{"formula": "HgMgS5Zn3", "sg": "R3m, #160", "xc": "PET-MAD-S 1.6 (machine-learned potential)", "c44 [GPa]": 21.45, "ν_VRH": 0.332, "polycrystalline longitudinal sound velocity [km s⁻¹]": 4.698, "polycrystalline transverse sound velocity [km s⁻¹]": 2.356, "Debye temperature ΘD from the average sound velocity [K]": 283.4}
{"formula": "Nb2Ti6VZn3", "sg": "Cmmm, #65", "case": "(001) plane strained biaxially by +2.4%", "xc": "r2SCAN+SOC", "mean atomic volume [Å^3/atom]": 16.3}
{"formula": "GeSiSn2", "sg": "P3m1, #156", "xc": "rSCAN", "remark": "doubtful: it includes the strain energy of another functional's geometry", "ΔHf [eV per atom]": 0.21}
{"formula": "YCuOS", "sg": "R-3m", "xc": "HSE", "calculated minimum direct energy gap [eV]": 2.927, "directional harmonic mean hole mass ⟨1/mh*⟩⁻¹ [m_e]": 0.745}